Simulation summary

* MoTe2(0001) [P63/mmc] with an Ag(111) [Fm-3m] overlayer: r2SCAN+rVV10 shortest distance across 2.85 Å, interface dipole 0.199 eV
* SnS2(0001) [P-3m1] with an YH2(111) [Fm-3m] overlayer: r2SCAN+rVV10 shortest distance across 2.80 Å, interface dipole -2.61 eV
* Cmcm TaB(010) on Fm-3m RbF(100): r2SCAN+rVV10 shortest distance across 2.07 Å
* Y2SiO5(10-1) [C2/c] with a NiAl(111) [Pm-3m] overlayer: r2SCAN+rVV10 shortest distance across 1.81 Å, interface dipole 0.843 eV
* Ge(100) [Fd-3m] with a Ni(100) [Fm-3m] overlayer: r2SCAN+rVV10 shortest distance across 2.25 Å, interface dipole 0.412 eV
* ZrO2(001) [P42/nmc] with a Ta2Si(101) [I4/mcm] overlayer: r2SCAN+rVV10 shortest distance across 1.96 Å, interface dipole -0.350 eV
* CdS(110) [F-43m] with a V3Sn(110) [Pm-3n] overlayer: r2SCAN+rVV10 shortest distance across 2.29 Å, interface dipole -1.24 eV
* Fm-3m Pb(100) on R-3c TeO3(11-20), fit 2: r2SCAN+rVV10 shortest distance across 2.19 Å, interface dipole -4.11 eV
* I4/m Ga2Te5(121) on F-43m GaAs(100), fit 4: r2SCAN+rVV10 shortest distance across 2.41 Å
* LaAlO3(10-14) [R-3c] with a ZrMo2(110) [Fd-3m] overlayer: r2SCAN+rVV10 shortest distance across 2.05 Å, interface dipole 0.777 eV
* Zr3GeO8(101) [I-42m] with an Al(111) [Fm-3m] overlayer: r2SCAN+rVV10 shortest distance across 1.84 Å, interface dipole 1.61 eV
* PbTe(110) [Fm-3m] with a PrHg(110) [Pm-3m] overlayer: r2SCAN+rVV10 shortest distance across 3.15 Å, interface dipole -0.701 eV
* BaTiF6(11-20) [R-3m] with a Sn(110) [I41/amd] overlayer: r2SCAN+rVV10 shortest distance across 2.90 Å, interface dipole -0.130 eV
* Fm-3m Ag(100) on P63/mmc LaSeF(10-10): r2SCAN+rVV10 shortest distance across 2.52 Å, interface dipole 0.555 eV
* GaN(110) [F-43m] with a ZrTe3(10-1) [P21/m] overlayer: r2SCAN+rVV10 shortest distance across 2.15 Å, interface dipole -0.264 eV
* Fm-3m LaS(100) on P63/mmc MgMoN2(0001), fit 3: r2SCAN+rVV10 shortest distance across 2.38 Å, interface dipole -1.31 eV
* P6/mmm CoSn(10-10) on Pna21 ZnGeN2(120): r2SCAN+rVV10 shortest distance across 1.91 Å, interface dipole -0.576 eV
* HfO2(111) [Fm-3m] with an Al(111) [Fm-3m] overlayer: r2SCAN+rVV10 shortest distance across 1.90 Å, interface dipole 0.313 eV
* Fm-3m Pd(100) on Fd-3m Si(100): r2SCAN+rVV10 shortest distance across 2.36 Å, interface dipole 0.0141 eV
* P42/mnm MoO2(100) on I4/mmm Sr4P2O(001), fit 4: r2SCAN+rVV10 shortest distance across 2.39 Å, interface dipole 2.52 eV
* Mg2NF(001) [I41/amd] with a Ti(0001) [P63/mmc] overlayer, coincidence cell 3: r2SCAN+rVV10 shortest distance across 2.03 Å, interface dipole 2.50 eV
* P63/mmc NiAs(10-10) on Ia-3 Y2O3(110): r2SCAN+rVV10 shortest distance across 1.85 Å, interface dipole 2.24 eV
* B6O(10-11) [R-3m] with an Al(100) [Fm-3m] overlayer: r2SCAN+rVV10 shortest distance across 1.86 Å, interface dipole -0.491 eV
* Si(100) [Fd-3m] with a BaAgP(10-10) [P63/mmc] overlayer, coincidence cell 2: r2SCAN+rVV10 shortest distance across 2.23 Å, interface dipole -1.45 eV
* Fm-3m CoSi2(111) on Pnma SnS(100): r2SCAN+rVV10 shortest distance across 2.76 Å, interface dipole 0.775 eV
* P63/mmc V2AlC(0001) on I-42d CuGaS2(103), fit 2: r2SCAN+rVV10 shortest distance across 2.29 Å, interface dipole -0.657 eV
* WS2(0001) [P63/mmc] with a ZnO(0001)A [P63mc] overlayer: r2SCAN+rVV10 shortest distance across 2.59 Å, interface dipole 0.517 eV
* LiO(11-20) [P63/mmc] with a V2AlC(0001) [P63/mmc] overlayer: r2SCAN+rVV10 shortest distance across 1.94 Å, interface dipole 1.52 eV
* Si3Ge(110) [P-4m2] [diamond structure (100)] with an Al(100) [Fm-3m] overlayer, coincidence cell 3: r2SCAN+rVV10 shortest distance across 2.52 Å, interface dipole -0.662 eV
* Ta3N5(110) [Cmcm] with a ZrB2(11-20) [P6/mmm] overlayer: r2SCAN+rVV10 shortest distance across 1.45 Å, interface dipole -0.365 eV
* Pm-3m LaSn3(100) on Fm-3m SrO(100): r2SCAN+rVV10 shortest distance across 2.39 Å, interface dipole 2.29 eV
* P-3m1 Sb2Te(0001) on Fm-3m MgSe(100): r2SCAN+rVV10 shortest distance across 3.16 Å, interface dipole 0.0980 eV